Pb2InTl (R-3m) was studied in DFT (r2SCAN), where its ΔE_f equals -0.01 eV atom⁻¹. Cd3Sb2Se6 (I-43m) was studied in r²SCAN+rVV10, where its ΔE_f equals -0.49 eV atom⁻¹. NH2F7 (Cmm2) was studied in r²SCAN+rVV10, where its ΔE_f equals -0.95 eV atom⁻¹. Sn2CuZr (P4/nmm) was studied in DFT (r2SCAN), where its ΔE_f equals -0.33 eV atom⁻¹. trigonal BiPO4 was studied in r²SCAN+rVV10, where its ΔE_f equals -2.12 eV atom⁻¹. As measured, BiPO4 (monoclinic, P21/c) has a formation enthalpy of -1173 kJ/mol, or -2.026 eV/atom. Au2Li (I4/mmm) was studied in DFT (r2SCAN), where its ΔE_f equals -0.38 eV atom⁻¹. ZnMgK4O4 (I222) was studied in DFT (r2SCAN), where its ΔE_f equals -1.69 eV atom⁻¹. LaSb2O4Cl (P4/mmm) was studied in DFT (r2SCAN), where its ΔE_f equals -2.12 eV atom⁻¹. Within hybrid DFT (HSE06), SnGaZnP3 (Cc) is found to have a ΔE_f of -0.34 eV atom⁻¹. Within r²SCAN+rVV10, PbN3Cl (P2_1/m) is found to have a ΔE_f of -0.20 eV atom⁻¹. InAuPd2 (I4/mmm) was studied in DFT (r2SCAN), where its ΔE_f equals -0.46 eV atom⁻¹. Within DFT (PBEsol), YKGe4 (P-3m1) is found to have a ΔE_f of -0.41 eV atom⁻¹. ThNb2Si2C (P4/mmm) was studied in r²SCAN+rVV10, where its ΔE_f equals -0.69 eV atom⁻¹. Within DFT (r2SCAN), Al2ZnLi2 (R-3m) is found to have a ΔE_f of -0.11 eV atom⁻¹. VCsBr3 (P6_3/mmc) was studied in r²SCAN+U+rVV10, where its ΔE_f equals -1.62 eV atom⁻¹. Within r²SCAN+rVV10, In3AgAs2Se2 (P-4m2) is found to have a ΔE_f of -0.42 eV atom⁻¹. half-Heusler PtYSb was studied in hybrid DFT (HSE06), where its ΔE_f equals -1.43 eV atom⁻¹. TcReTaSb (P4/nmm) was studied in r²SCAN+rVV10, where its ΔE_f equals -0.08 eV atom⁻¹. PtI2 (Pnma) was studied in r²SCAN+D4, where its ΔE_f equals -0.13 eV atom⁻¹. Experimentally, PtI2 (phase not stated) has a formation enthalpy of -16.7 kJ/mol (298 K). InPdO2 (R-3m) was studied in DFT (r2SCAN), where its ΔE_f equals -1.15 eV atom⁻¹. NbPdLi2O2 (P-6m2) was studied in DFT (r2SCAN), where its ΔE_f equals -1.83 eV atom⁻¹. Within r²SCAN+rVV10, In2Tl2Te3 (R-3m) is found to have a ΔE_f of -0.36 eV atom⁻¹. Within r²SCAN+rVV10, Na2H(OH) (Pmmn) is found to have a ΔE_f of -0.96 eV atom⁻¹. CuLiAs (F-43m) was studied in DFT (r2SCAN), where its ΔE_f equals -0.34 eV atom⁻¹.